## Si₄₆N₃₂C₂₆H₂₈ model of a-SiCN:H at 21 at% H, reaction Si-C + HF → Si-F + H-C of one molecule with one Si-C bond, at one 1.88 Å bond picked as typical, with the attacked Si bonded to 4 C, and the leaving C to 1 H and 3 Si at angles of 92°, 113° and 137° to the bond, before the molecule comes
r2SCAN+rVV10 results
remark: the glass is a bond-switching model
Bader effective charge of the Si being attacked: 2.69 e
Bader charge on the leaving C atom: -2.15 e

## H-free a-SiO_xC_y with 9 at.% C (cell composition Si₄₂C₁₀O₆₄), reaction Si-O + HF → Si-F + H-O of one molecule with one Si-O bond, at one 1.7 Å bond picked for a low transition state, with the attacked Si bonded to 3 O and 1 C, and the leaving O to 2 Si at an angle of 125° to the bond, before the molecule comes
r2SCAN+rVV10 results
remark: the glass is a bond-switching model
Bader effective charge of the Si being attacked: 3.09 e
Bader charge on the leaving O atom: -1.61 e

## hydrogenated amorphous silicon nitride (SiN:H) with 20% H (modelled as Si44N62H26), reaction Si-N + NH3 → Si-NH2 + H-N of one molecule with one Si-N bond, at one 1.72 Å bond picked as typical, with the attacked Si bonded to 4 N, and the leaving N to 3 Si at angles of 123° and 147° to the bond, in the product
r2SCAN+rVV10 results
remark: the glass is a bond-switching model; other bonds change too; the attacked bond doesn't fully break
Bader effective charge of the Si being attacked: 3.11 e
Bader charge on the leaving N atom: -2.00 e
AIM charge on the nitrogen atom from the reactant molecule: -1.61 e
net atomic charge of the transferred H from Bader analysis: 0.44 e

## organosilicate glass (SiCOH) with one methyl group to three Si (modelled as Si30C10O55H30), reaction Si-O + H2O → Si-OH + H-O of one molecule with one Si-O bond, at one 1.64 Å bond picked for a low transition state, with the attacked Si bonded to 3 O and 1 C, and the leaving O to 2 Si at an angle of 124° to the bond, in the product
r2SCAN+rVV10 results
remark: the glass is a bond-switching model
Bader effective charge of the Si being attacked: 3.14 e
Bader charge on the leaving O atom: -1.48 e
AIM charge on the oxygen atom from the reactant molecule: -1.48 e
net atomic charge of the transferred H from Bader analysis: 0.66 e

## amorphous SiC:H with a hydrogen content of 42 at.% (simulation cell Si₄₀C₄₄H₆₀), reaction Si-H + H2 → Si-H + H2 of one molecule with one Si-H bond, at one 1.47 Å bond picked for a low transition state, with the attacked Si bonded to 1 H and 3 C, and the leaving H to 1 Si, with the molecule beside it, before it reacts
r2SCAN+rVV10 results
remark: the glass is a bond-switching model
Bader effective charge of the Si being attacked: 2.72 e
Bader charge on the leaving H atom: -0.67 e
AIM charge on the attacking hydrogen atom from the reactant molecule: 0.00 e
net atomic charge of the transferred H from Bader analysis: -0.01 e

## a-SiO₂ (1 OH per 6 Si, Si₃₆O₇₅H₆ supercell), reaction Si-O + NH3 → Si-NH2 + H-O of one molecule with one Si-O bond, post-reaction structure for one scissile bond (1.64 Å, chosen for a low TS), attacked Si center bound to 4 O, leaving-group O to 2 Si at 120° to the scissile bond
r2SCAN+rVV10 results
remark: the glass is a bond-switching model
Bader effective charge of the Si being attacked: 3.24 e
Bader charge on the leaving O atom: -1.51 e
AIM charge on the nitrogen atom from the reactant molecule: -1.63 e
net atomic charge of the transferred H from Bader analysis: 0.66 e

## Si₃₆N₂₂C₂₈H₅₄ model of a-SiCN:H at 39 at% H, reaction Si-CH3 + H2O → Si-OH + CH4 of one molecule with one Si-CH3 bond, at one 1.85 Å bond picked for a low product, with the attacked Si bonded to 2 N and 2 C, and the leaving C to 3 H and 1 Si at angles of 108°, 110° and 114° to the bond, at the transition state
r2SCAN+rVV10 results
remark: the glass is a bond-switching model
Bader effective charge of the Si being attacked: 2.99 e
Bader charge on the leaving C atom: -0.57 e
AIM charge on the oxygen atom from the reactant molecule: -1.35 e
net atomic charge of the transferred H from Bader analysis: 0.50 e

## Si₃₂C₁₆O₄₈H₃₂ supercell representing OSG (SiCOH) with one CH₂ bridge per three oxygen bridges, reaction Si-C + NH3 → Si-NH2 + H-C of one molecule with one Si-C bond, one representative bond, no molecule present yet, d(Si–C) = 1.85 Å, attacked Si bound to 2 O + 2 C, leaving C to 2 H + 2 Si, angles to the bond at C = 110°, 110°, 111°
r2SCAN+rVV10 results
remark: the glass is a bond-switching model
Bader effective charge of the Si being attacked: 3.03 e
Bader charge on the leaving C atom: -1.45 e

## Si₄O₅N₂ in non-crystalline form, reaction Si-O + H2O → Si-OH + H-O of one molecule with one Si-O bond, one 1.64 Å bond screened for a low transition-state energy, first shell of attacked Si: 3 O and 1 N, of leaving O: 2 Si at 94° from the bond, results at the TS geometry
r2SCAN+rVV10 results
remark: a learned potential made the glass
Bader effective charge of the Si being attacked: 3.21 e
Bader charge on the leaving O atom: -1.54 e
AIM charge on the oxygen atom from the reactant molecule: -1.37 e
net atomic charge of the transferred H from Bader analysis: 0.65 e

## Si₂₂C₂₂O₃₃H₆₆ supercell representing low-k OSG (SiCOH) with one terminal methyl per Si, reaction Si-O + HCl → Si-Cl + H-O of one molecule with one Si-O bond, for a single Si–O bond of 1.63 Å chosen as representative, the attacked Si having 3 O and 1 C nearest neighbours and the leaving O having 2 Si subtending 145°, molecule adjacent prior to reaction
r2SCAN+rVV10 results
remark: the glass is a bond-switching model
Bader effective charge of the Si being attacked: 3.16 e
Bader charge on the leaving O atom: -1.64 e
AIM charge on the chlorine atom from the reactant molecule: -0.42 e
net atomic charge of the transferred H from Bader analysis: 0.39 e

## porous organosilicate glass (SiCOH) with a CH3:Si ratio of 2:3 (Si₂₇C₁₈O₄₅H₅₄ model), reaction Si-O + HF → Si-F + H-O of one molecule with one Si-O bond, at one 1.62 Å bond picked as typical, with the attacked Si bonded to 3 O and 1 C, and the leaving O to 2 Si at an angle of 141° to the bond, before the molecule comes
r2SCAN+rVV10 results
remark: the glass is a bond-switching model
Bader effective charge of the Si being attacked: 3.15 e
Bader charge on the leaving O atom: -1.64 e

## glassy SiO_x at x = 1.5 (Si₄₄O₆₆ structural model), reaction Si-Si + HF → Si-F + H-Si of one molecule with one Si-Si bond, at one 2.34 Å bond picked as typical, with the attacked Si bonded to 2 O and 2 Si, and the leaving Si to 4 Si at angles of 96°, 97° and 104° to the bond, at the transition state
r2SCAN+rVV10 results
remark: the glass is a bond-switching model; other bonds change too
Bader effective charge of the Si being attacked: 1.88 e
Bader charge on the leaving Si atom: 0.22 e
AIM charge on the fluorine atom from the reactant molecule: -0.76 e
net atomic charge of the transferred H from Bader analysis: -0.57 e